DFT results

At the r2SCAN+rVV10 level, ZnMnO3 (R-3) shows a net magnetization of 0.60 μB per atom.
At the PBEsol+U level, iron orthotantalate (I$\bar{4}$m2) (-3.6% equibiaxial strain in (001)) shows a net magnetization of 0.00 μB per atom.
According to HSE12s, Pr$_{2}$CoCu$_{3}$B$_{4}$ (C222) has a net magnetization of 0.55 μB per atom.
According to HISS, YCoSi (P4/nmm) (remark: doubtful: it relaxed to a cell whose proportions differ from the given one's by over 8%) has a net magnetization of 0.61 μB per atom.
At the vdW-DF-C09 level, CrAu$_{4}$ (C2/m) shows a net magnetization of 0.00 μB per atom.
At the LAK level, B2 ZnMn (Pm$\bar{3}$m) (in the unit cell of TaMn) shows a net magnetization of 1.91 μB per atom.
According to DFT-LDA, Ti3IrCo2 (P4/mmm) has a net magnetization of 0.00 μB per atom.
According to TM, Zr$_{2}$VAl$_{3}$ (R$\bar{3}$m) (uniaxially strained by -2.4% along [0001]) has a net magnetization of 0.08 μB per atom.